Simulation summary

Q: What does HSE06 give for a (001)-oriented Ba<sub>2</sub>Ni<sub>2</sub>ClF<sub>7</sub> surface (space group P2<sub>1</sub>/m) (Cl termination above Ba, from the bulk band edges)?
A: The electron affinity is 1.4 eV.

Task: estimate the r2SCAN with HSE06 band edges result for interstitial Ba in Ba2Sn (space group Pnma).
Answer: transition level above valence band (+2/+1) 0.34 eV, transition level below conduction band (+2/+1) 0.02 eV, transition level above valence band (+1/0) 0.36 eV and transition level below conduction band (+1/0) 0.01 eV

Task: estimate the HSE06 result for a (10-14)-oriented MgCdTeSe surface (space group R3m) (Cd termination above Te, from the bulk band edges).
Answer: ionization potential 5.3 eV

Task: estimate the r2SCAN result for the La-Sn pair (La<sub>Hf</sub>–Sn<sub>Hf</sub>) in monoclinic hafnia (space group P2<sub>1</sub>/c).
Answer: lowest energy found relative to the nearest pair (charge -1, 4.54 Å apart) 0.18 eV